amorphous InZnO_x (In/Zn = 1/5), In atom (bonded to 5 O; 3.43 Å from the defect) at an O vacancy (charge +2; the missing O was bonded to 4 Zn; nearest metals Zn at 1.9 Å, Zn at 2.0 Å, Zn at 2.1 Å, Zn at 2.5 Å and Zn at 2.9 Å)
functional: DFT-r2SCAN
remark: such values missed their lab check, which had only other elements; a learned potential made the glass
¹¹⁵In NMR quadrupolar coupling parameter C_Q: 192 MHz
electric field gradient asymmetry parameter: 0.53

Au single atom + V_Se(top) + V_Se(bottom), nearest pair, in free-standing 1T-PtSe₂ monolayer, at the top of the penetration barrier
functional: r2SCAN+rVV10
normal distance to the central plane of the 2D layer: 0.00 Å
Au Bader charge: -0.02 e
shortest gold–platinum distance: 2.43 Å
deformation energy of the sheet: 1.80 eV

bond scission of adsorbed SiHOCH(CH₃)₂ that gives CH₃CH(CH₃)O* and SiH* on Si-terminated C54-type TiSi₂(111)
functional: harmonic transition-state theory on rev-vdW-DF2
remark: this method missed its lab check on barriers
base-10 logarithm of the forward reaction rate constant in s⁻¹ at 200 °C: 6.2
base-10 logarithm of the forward reaction rate constant in s⁻¹ at 300 °C: 7.2
base-10 logarithm of the forward reaction rate constant in s⁻¹ at 400 °C: 7.9
300 °C reverse rate constant per site at unit coverages, log10(k/s⁻¹): 8.6

In-Ga-Zn oxide (amorphous, 2:1:1 metal atomic ratio), O atom (bonded to 1 In, 1 Ga and 1 Zn; 3.50 Å from the defect) at interstitial H (charge +1; as a hydroxyl; nearest metals Zn at 2.4 Å, Ga at 2.5 Å, In at 2.6 Å, In at 2.7 Å and In at 2.7 Å)
functional: DFT-r2SCAN
remark: not checked against measurements; a learned potential made the glass; without the cell's charged background, about 0.2 eV higher per unit of positive charge; with the core hole its sign may differ
initial-state O 1s core-level binding energy shift relative to the O average in the defect-free film: -0.18 eV
initial-state O 1s core-level binding energy shift relative to the same atom in the defect-free structure: 0.03 eV

amorphous InGaZnO4, Zn atom (bonded to 4 O; 4.00 Å from the defect) at interstitial H (charge +1; as a hydroxyl; nearest metals Ga at 2.4 Å, In at 2.5 Å, In at 2.7 Å, In at 2.9 Å and In at 3.0 Å)
functional: HSE06 on r2SCAN geometries
remark: such values missed their lab check; a learned potential made the glass
QCC C_Q for Zn-67: -27.8 MHz

CH₃CCHC(CH₂)O* + O* → CH₂CCHC(CH₂)O* + OH* step on the (110) surface of Mo
functional: RPBE//rev-vdW-DF2
barrier height from the separately adsorbed reactants: 1.57 eV

C_O substitutional defect in the TaC(001)/m-HfO₂(001)/TaC(001) heterostructure, at interface 1, 1.3 Å away from the last atomic plane of the electrode, bonded to 2×Hf and 1×Ta, 7.5×10¹³ cm⁻²
functional: DFT-PBEsol
remark: one site in one model; the defect moves or rebonds away from this site; another form of the defect shifts it differently; only its sign was checked against measurements
change in n-type Schottky barrier height, ΔSBH_n (positive with rising EWF): 0.03 eV

LuRh3B2 [P6/mmm]
functional: RPBE + Boltzmann transport
remark: the same calculation in r2SCAN missed its lab check; the mean free path is too short for Boltzmann transport to be reliable
a-axis electron mean free path at 295 K, ρλ/ρ_ph: 3.53 nm
phonon-limited electron mean free path at 295 K along the c axis, calculated as ρλ divided by the phonon-limited resistivity: 3.51 nm
electron mean free path along [100], weighted by contribution to the current, at 295 K: 4.48 nm
electron mean free path along [001], weighted by contribution to the current, at 295 K: 4.52 nm

In-Ga-Zn oxide (amorphous, 4:1:1 metal atomic ratio), O atom (bonded to 3 In and 1 Zn; 3.91 Å from the defect) at interstitial H (charge -1; as a hydroxyl; nearest metals Zn at 2.5 Å, In at 2.8 Å, In at 2.8 Å, Ga at 3.0 Å and Ga at 3.1 Å)
functional: DFT-r2SCAN
remark: not checked against measurements; a learned potential made the glass; it may ionize in a larger cell; metals trap two of the electrons, and in HSE06 such forms are almost never as stable as charge +1; without the cell's charged background, about 0.2 eV higher per unit of positive charge; with the core hole its sign may differ
initial-state O 1s core-level binding energy shift relative to the O average in the defect-free film: 0.28 eV
initial-state O 1s core-level binding energy shift relative to the same atom in the defect-free structure: 0.13 eV

the gas-phase dissociative ionization e⁻ + Ni(C2H4)(CO) → Ni(C2H4)⁺ + CO + 2 e⁻
functional: PBE0-D3(BJ)//ωB97X-D3(BJ)
remark: not checked against measurements
thermodynamic energy threshold E_thr at 0 K: 8.58 eV

gaseous SnHCl⁻, doublet, anion of: chlorohydridotin
functional: ωB97X-D3(BJ)
ω_harm (mode 1 of 3, numbered by increasing wavenumber): 265 cm^-1
ω_harm (mode 2 of 3, numbered by increasing wavenumber): 554 cm^-1
ω_harm (mode 3 of 3, numbered by increasing wavenumber): 1610 cm^-1

RuF(ads) on NH-precovered Ru(0001) with a NH areal density of 9.8 × 10^14 cm⁻², periodic surface cell of 1.02 square nanometres
functional: optB88-vdW//rev-vdW-DF2
remark: the same calculation in rev-vdW-DF2 missed its lab check on clean surfaces
formation energy referenced to solid Ru and gas-phase HF and H₂: 1.03 eV
ΔE_ads relative to the clean surface (positive = weaker adsorption): 0.92 eV

polar orthorhombic (Pca21) HfO2 with Al on 3.12% of the cation sites, Sc on 3.12% of the cation sites and compensating vacancies on 1.56% of the O sites, stress-free, one quasi-random Hf30AlScO63 cell, lowest unconstrained path found for polarization reversal in 32 formula units
functional: r2SCAN+rVV10
remark: not checked against measurements
switching barrier E_b: 56.9 meV per formula unit

(0 0 1̄)//(0 2 3̄) asymmetric boundary (42°) in FeB-structured TiSi
functional: DFT-PBEsol
remark: not checked against measurements
interfacial energy of the grain boundary: 1.52 J/m2

gaseous ZrCl3(OSiMe3)⁻, doublet, anion of: trichloro(trimethylsiloxo)zirconium
functional: ωB97X-D3(BJ)
stockholder (Hirshfeld) charge on Zr: 0.43 e
least positive Hirshfeld charge at a single Cl center: -0.36 e
maximum Hirshfeld atomic charge q_max(Cl): -0.33 e
Hirshfeld charge on the trimethylsiloxo ligand: -0.39 e
Hirshfeld spin population ρ_spin(Zr): 0.84
Hirshfeld spin population on each Cl atom: 0.04

CaTiO₃-based perovskite alloy with 2 La on the Ca sublattice and 2 Sc on the Ti sublattice per 8 formula units, single SQS cell clamped at its stress-free shape and volume, P1 space group, pseudocubic setting with a ≤ b ≤ c, one domain, T = 0 K
functional: r2SCAN+rVV10 with PBEsol's Born charges and ε∞
remark: this method missed its lab check; the perovskite cell's tilts and polarity may come from its cation order; functionals disagree on how polar it is; seems to include a switch that may be irreversible; the cell is polar, so this may be a frozen ferroelectric's response; r2SCAN+rVV10 overestimates undoped CaTiO3's permittivity
ε_r along a between E = −1 and +1 MV/cm: 176
P(1 MV/cm) − P(0) along a in the stiffer sense: 10.11 μC cm⁻²
volumetric energy density on charging to 1 MV cm⁻¹ in the dielectrically stiffer sense along a: 4.01 J/cm³
polarization change ΔP along a under 1 MV/cm applied in the dielectrically softer sense: 20.80 μC cm⁻²
stored energy density ∫E dP from 0 to 1 MV/cm along a, in the softer sense: 4.10 J/cm³